Calculated properties

Q: What does PET-OMAD-S (machine-learned potential) give for GaSbBN3 (P3m1, no. 156)?
A: The elastic stiffness coefficient c11 is 275.0 GPa, the elastic stiffness coefficient c12 is 178.4 GPa, the elastic stiffness coefficient c13 is 56.89 GPa, the elastic stiffness coefficient c33 is 307.1 GPa and the elastic stiffness coefficient c44 is -132.6 GPa.

Task: estimate the MACE-MPA-0 (machine-learned potential) result for SnCd2ZnO4 (P3m1).
Answer: elastic stiffness coefficient c11 83.98 GPa, elastic stiffness coefficient c12 89.19 GPa, elastic stiffness coefficient c13 75.22 GPa, elastic stiffness coefficient c33 120.2 GPa and elastic stiffness coefficient c44 -164.8 GPa

Task: estimate the MACE-MPA-0 (machine-learned potential) result for BaZrS3 (P3m1, no. 156).
Answer: elastic stiffness coefficient c11 45.70 GPa, elastic stiffness coefficient c12 99.93 GPa, elastic stiffness coefficient c13 45.66 GPa, elastic stiffness coefficient c33 71.32 GPa and elastic stiffness coefficient c44 32.71 GPa

Q: What does SevenNet-0 (machine-learned potential) give for CuSbOSe (R3m, no. 160)?
A: The elastic stiffness coefficient c11 is 76.80 GPa, the elastic stiffness coefficient c12 is 84.54 GPa, the elastic stiffness coefficient c13 is 31.12 GPa, the elastic stiffness coefficient c33 is 98.59 GPa and the elastic stiffness coefficient c44 is -37.58 GPa.

Q: What does PET-OMat-S (machine-learned potential) give for Al2GaNSb2 (P3m1)?
A: The elastic stiffness coefficient c11 is -1.74 GPa, the elastic stiffness coefficient c12 is 99.88 GPa, the elastic stiffness coefficient c13 is 38.12 GPa, the elastic stiffness coefficient c33 is 116.6 GPa and the elastic stiffness coefficient c44 is 19.10 GPa.

Task: estimate the PET-OMat-S (machine-learned potential) result for RbCuAlN2 (P-4m2, no. 115).
Answer: elastic stiffness coefficient c11 132.0 GPa, elastic stiffness coefficient c12 28.93 GPa, elastic stiffness coefficient c13 24.74 GPa, elastic stiffness coefficient c33 87.93 GPa and elastic stiffness coefficient c44 -6.03 GPa

Task: estimate the SevenNet-0 (machine-learned potential) result for AuCu2Ti (F-43m).
Answer: elastic stiffness coefficient c11 121.9 GPa, elastic stiffness coefficient c12 144.8 GPa and elastic stiffness coefficient c44 24.50 GPa

Task: estimate the MACE-MPA-0 (machine-learned potential) result for AgLi7O4 (R-3m, no. 166).
Answer: elastic stiffness coefficient c11 77.80 GPa, elastic stiffness coefficient c12 42.28 GPa, elastic stiffness coefficient c13 21.70 GPa, elastic stiffness coefficient c33 77.40 GPa and elastic stiffness coefficient c44 7.66 GPa

Task: estimate the PBE+D3(BJ) result for Sn2CO2 (I-4m2, no. 119) (remark: doubtful: the cell is unstable against strain in DFT).
Answer: elastic stiffness coefficient c11 218.1 GPa, elastic stiffness coefficient c12 55.30 GPa, elastic stiffness coefficient c13 46.08 GPa, elastic stiffness coefficient c33 98.15 GPa and elastic stiffness coefficient c44 -46.15 GPa

Task: estimate the GGA-PBEsol result for NaClF2 (R-3m) (remark: doubtful: the cell is unstable against strain in DFT).
Answer: elastic stiffness coefficient c11 -16.47 GPa, elastic stiffness coefficient c12 50.92 GPa, elastic stiffness coefficient c13 24.18 GPa, elastic stiffness coefficient c33 112.8 GPa and elastic stiffness coefficient c44 -23.13 GPa

Task: estimate the PET-OMat-S (machine-learned potential) result for Ti4FeS8 (F-43m, no. 216).
Answer: elastic stiffness coefficient c11 50.97 GPa, elastic stiffness coefficient c12 63.31 GPa and elastic stiffness coefficient c44 -30.35 GPa

Q: What does GGA-PBE give for SrZrO3 (R3m, no. 160) (remark: doubtful: the cell is unstable against strain in DFT)?
A: The elastic stiffness coefficient c11 is 233.3 GPa, the elastic stiffness coefficient c12 is 110.8 GPa, the elastic stiffness coefficient c13 is 91.09 GPa, the elastic stiffness coefficient c33 is 203.8 GPa and the elastic stiffness coefficient c44 is -937.6 GPa.

Q: What does MACE-MPA-0 (machine-learned potential) give for ZnGa2GeO6 (P-6m2, no. 187)?
A: The elastic stiffness coefficient c11 is 212.4 GPa, the elastic stiffness coefficient c12 is 218.1 GPa, the elastic stiffness coefficient c13 is 52.50 GPa, the elastic stiffness coefficient c33 is 69.94 GPa and the elastic stiffness coefficient c44 is 43.14 GPa.

Task: estimate the SevenNet-0 (machine-learned potential) result for NbRu2Ir (Fm-3m, no. 225) (remark: doubtful: the cell is unstable against strain in DFT).
Answer: elastic stiffness coefficient c11 293.6 GPa, elastic stiffness coefficient c12 298.5 GPa and elastic stiffness coefficient c44 62.71 GPa

Task: estimate the PET-MAD-S 1.6 (machine-learned potential) result for PbSiSb2 (P3m1, no. 156).
Answer: elastic stiffness coefficient c11 34.40 GPa, elastic stiffness coefficient c12 46.95 GPa, elastic stiffness coefficient c13 25.16 GPa, elastic stiffness coefficient c33 37.82 GPa and elastic stiffness coefficient c44 8.04 GPa

Task: estimate the GGA-PBEsol result for Cs2InAuBr6 (Fm-3m, no. 225) (remark: doubtful: the cell is unstable against strain in DFT).
Answer: elastic stiffness coefficient c11 -34.78 GPa, elastic stiffness coefficient c12 65.74 GPa and elastic stiffness coefficient c44 9.61 GPa

Q: What does SevenNet-l3i5 (machine-learned potential) give for ErYAg6 (R-3m, no. 166)?
A: The elastic stiffness coefficient c11 is 94.80 GPa, the elastic stiffness coefficient c12 is 64.68 GPa, the elastic stiffness coefficient c13 is 60.59 GPa, the elastic stiffness coefficient c33 is 86.80 GPa and the elastic stiffness coefficient c44 is 5.45 GPa.

Q: What does SevenNet-l3i5 (machine-learned potential) give for WVN2 (P4/mmm)?
A: The elastic stiffness coefficient c11 is 439.0 GPa, the elastic stiffness coefficient c12 is 483.2 GPa, the elastic stiffness coefficient c13 is 316.2 GPa, the elastic stiffness coefficient c33 is 583.3 GPa and the elastic stiffness coefficient c44 is -19.06 GPa.

Q: What does GGA-PBE give for Mg3PbF8 (Pm-3m, no. 221) (remark: doubtful: the cell is unstable against strain in DFT)?
A: The elastic stiffness coefficient c11 is 184.9 GPa, the elastic stiffness coefficient c12 is 44.75 GPa and the elastic stiffness coefficient c44 is -37.11 GPa.

Q: What does MACE-MPA-0 (machine-learned potential) give for GaInBN3 (P3m1, no. 156)?
A: The elastic stiffness coefficient c11 is -369.8 GPa, the elastic stiffness coefficient c12 is 726.9 GPa, the elastic stiffness coefficient c13 is 87.91 GPa, the elastic stiffness coefficient c33 is 389.1 GPa and the elastic stiffness coefficient c44 is 35.92 GPa.

Task: estimate the PET-MAD-S 1.6 (machine-learned potential) result for Ag4AsBr (R-3m).
Answer: elastic stiffness coefficient c11 50.16 GPa, elastic stiffness coefficient c12 41.39 GPa, elastic stiffness coefficient c13 26.11 GPa, elastic stiffness coefficient c33 30.79 GPa and elastic stiffness coefficient c44 -8.05 GPa

Task: estimate the PET-OMat-S (machine-learned potential) result for MgRuAs2 (R3m).
Answer: elastic stiffness coefficient c11 55.70 GPa, elastic stiffness coefficient c12 95.24 GPa, elastic stiffness coefficient c13 59.01 GPa, elastic stiffness coefficient c33 72.97 GPa and elastic stiffness coefficient c44 -87.96 GPa

Task: estimate the PET-OMat-S (machine-learned potential) result for LiAg2 (P6/mmm, no. 191).
Answer: elastic stiffness coefficient c11 84.78 GPa, elastic stiffness coefficient c12 73.40 GPa, elastic stiffness coefficient c13 15.78 GPa, elastic stiffness coefficient c33 126.4 GPa and elastic stiffness coefficient c44 -0.89 GPa

Q: What does SevenNet-0+D3(BJ) (machine-learned potential) give for Al2InGaO6 (P-6m2)?
A: The elastic stiffness coefficient c11 is 247.9 GPa, the elastic stiffness coefficient c12 is 258.8 GPa, the elastic stiffness coefficient c13 is 92.53 GPa, the elastic stiffness coefficient c33 is 265.8 GPa and the elastic stiffness coefficient c44 is 67.68 GPa.

Q: What does MACE-MPA-0 (machine-learned potential) give for KCu3VS4 (P-43m, no. 215)?
A: The elastic stiffness coefficient c11 is 69.71 GPa, the elastic stiffness coefficient c12 is 34.48 GPa and the elastic stiffness coefficient c44 is -6.16 GPa.

Task: estimate the MACE-MPA-0 (machine-learned potential) result for ordered Mg0.8Hg0.2O (R-3m, no. 166).
Answer: elastic stiffness coefficient c11 261.9 GPa, elastic stiffness coefficient c12 86.74 GPa, elastic stiffness coefficient c13 74.48 GPa, elastic stiffness coefficient c33 278.3 GPa and elastic stiffness coefficient c44 -157.4 GPa

Q: What does rigid-ion Morse (force field) give for LiAlO2 (R-3m) (remark: doubtful: the cell is unstable against strain in DFT)?
A: The elastic stiffness coefficient c11 is 284.5 GPa, the elastic stiffness coefficient c12 is 104.9 GPa, the elastic stiffness coefficient c13 is 34.18 GPa, the elastic stiffness coefficient c33 is 567.4 GPa and the elastic stiffness coefficient c44 is -26.65 GPa.

Q: What does SevenNet-0 (machine-learned potential) give for GdScO3 (P3m1, no. 156)?
A: The elastic stiffness coefficient c11 is 204.9 GPa, the elastic stiffness coefficient c12 is 156.5 GPa, the elastic stiffness coefficient c13 is 79.14 GPa, the elastic stiffness coefficient c33 is 134.5 GPa and the elastic stiffness coefficient c44 is 56.40 GPa.

Task: estimate the SevenNet-0 (machine-learned potential) result for TaWCN (R3m, no. 160).
Answer: elastic stiffness coefficient c11 261.7 GPa, elastic stiffness coefficient c12 251.9 GPa, elastic stiffness coefficient c13 139.9 GPa, elastic stiffness coefficient c33 120.0 GPa and elastic stiffness coefficient c44 -0.89 GPa

Task: estimate the GGA-PBE result for YIn2BN4 (I4/mmm).
Answer: elastic stiffness coefficient c11 125.8 GPa, elastic stiffness coefficient c12 50.76 GPa, elastic stiffness coefficient c13 127.2 GPa, elastic stiffness coefficient c33 476.6 GPa and elastic stiffness coefficient c44 -3.95 GPa

Q: What does GGA-PBE give for β-Ti (remark: doubtful)?
A: The elastic stiffness coefficient c11 is 91.91 GPa, the elastic stiffness coefficient c12 is 113.8 GPa and the elastic stiffness coefficient c44 is 37.22 GPa.

Q: What does PET-MAD-S 1.6 (machine-learned potential) give for K5LiSe3 (P-62m, no. 189) (remark: doubtful: the cell is unstable against strain in DFT)?
A: The elastic stiffness coefficient c11 is 24.95 GPa, the elastic stiffness coefficient c12 is 22.74 GPa, the elastic stiffness coefficient c13 is 0.02 GPa, the elastic stiffness coefficient c33 is 23.26 GPa and the elastic stiffness coefficient c44 is -4.08 GPa.